First-principles data

| formula | space group | system | method | remark | (V − V0)/V0 [%] |
|---|---|---|---|---|---|
| Te2MoO9 | P-3m1, no. 164 | at 15 GPa | PBE | - | -6.621 |
| Zn2HgCdS4 | P3m1, no. 156 | at 8 GPa | PBE | - | -10.35 |
| FeMoCa2Si2 | P-4m2, no. 115 | at 3 GPa | PBEsol | - | -4.281 |
| SnAl2SrO6 | I-42m, no. 121 | at 4 GPa | r2SCAN | - | -2.112 |
| tetragonal zircon bismuth vanadium tetraoxide | - | at 9 GPa | PBEsol | - | -6.157 |
| HfSiC2 | P63mc | at 10 GPa | PBEsol | - | -5.073 |
| Co3Mn3AsSbP | P-6, no. 174 | at 5 GPa | PBE | - | -3.026 |
| VYO2Se2 | P-4m2, no. 115 | at 1.5 GPa | PBE | - | -4.644 |
| LiAgSn2 | P-3m1 | at 2 GPa | PBE | - | -5.849 |
| In3Au2Pd | R3m, no. 160 | at 8 GPa | r2SCAN | - | -7.134 |
| Ti2SnBa3O9 | P4/mmm, no. 123 | at 4 GPa | PBE | - | -2.443 |
| NbTaN2 | P-6m2, no. 187 | at 6 GPa | PBEsol | - | -1.630 |
| VHI | P6_3/mmc, no. 194 | at 8 GPa | PBE | - | -14.58 |
| tetragonal bismuth(III) oxychloride | - | at 6 GPa | PBE+D3(BJ) | - | -7.694 |
| ZnPb2SeTe2 | P3m1, no. 156 | at 3 GPa | r2SCAN | - | -10.65 |
| Sn2Ni2La | I4/mmm, no. 139 | at 4 GPa | r2SCAN | - | -3.749 |
| In2Al5BN8 | P3m1 | at 1.5 GPa | PBE | - | -0.847 |
| MgSnZn2O4 | P-42m | at 12 GPa | PBE | - | -8.930 |
| PbGe5C2 | P3m1, no. 156 | at 0.5 GPa | rev-vdW-DF2 | - | -0.696 |
| Al2BiScO6 | I-42m, no. 121 | at 7.5 GPa | LDA | - | -3.144 |
| Ca2CdSnCl8 | P4mm | at 4.5 GPa | PBE+D3(BJ) | - | -11.95 |
| InGa3Se2S2 | P3m1 | at 3 GPa | PBE+D3(BJ) | - | -7.316 |
| HfVO4 | P4/mmm | at 12 GPa | PBEsol | - | -3.981 |
| Cs2LiInI6 | P4/mmm | at 0.5 GPa | PBEsol | - | -3.123 |
| gallium(III) antimonide | I-4m2, no. 119 | at 0.5 GPa | r2SCAN | - | -0.805 |
| MoTaHfC3 | P-3m1, no. 164 | at 15 GPa | r2SCAN | - | -4.341 |
| Zr3C2 | P6_3/mmc, no. 194 | at 4 GPa | PBEsol | - | -2.816 |
| VGaPb2O6 | P4/mmm, no. 123 | at 12 GPa | PBE | - | -6.322 |
| silver cobaltite | P4/mmm, no. 123 | at 8 GPa | PBE | not the ground state | -5.934 |
| hcp technetium | - | at 10 GPa | PBEsol | - | -2.808 |
| Al2PSb | R3m, no. 160 | at 0.5 GPa | PBE | - | -0.796 |
| TaVSe5 | I4mm | at 1 GPa | PBEsol | - | -2.166 |